PBEsol run on monoclinic ordered Sr0.25Ca0.75Se2 (P2) finished: theoretical band-gap energy = 0.31 eV
PBEsol+DMFT run on orthorhombic ordered LiNi2As1.5P0.5 (Amm2) finished: theoretical band-gap energy = 0.00 eV
HSE06 run on orthorhombic RuPdAlGa (Pmmm) finished: theoretical band-gap energy = 0.00 eV
HSE06 run on CuZr2 (C2/m), at 2.5 GPa finished: theoretical band-gap energy = 0.00 eV; vs lab value: CuZr2 (I4/mmm) at ambient pressure: band gap = 0 eV (a metal, no gap)
HSE06 run on monoclinic CaZnHg4Se4Te2 (Cm), under 4 GPa pressure finished: theoretical band-gap energy = 1.20 eV
HSE06 run on monoclinic ZrVSe2Te2 (P2/m) finished: theoretical band-gap energy = 0.00 eV
B1WC run on monoclinic Sc2In3YN6 (C2/m) finished: theoretical band-gap energy = 2.96 eV
B1WC run on hexagonal ordered Si0.5Sn0.5 (P-6m2), under 2 GPa pressure finished: theoretical band-gap energy = 0.90 eV
HSE06+D3 run on trigonal Ca2Al2Se5 (P-3m1) finished: theoretical band-gap energy = 1.71 eV
r2SCAN run on monoclinic Ca5VO6 (C2/m), uniaxially strained by +2% along [010] (remark: not the ground state) finished: theoretical band-gap energy = 1.35 eV
HISS+SOC run on tetragonal LiAg3I4 (I-42m) finished: theoretical band-gap energy = 3.20 eV
HSE06 run on orthorhombic CuSi2P3 (Imm2), under 3 GPa pressure finished: theoretical band-gap energy = 0.26 eV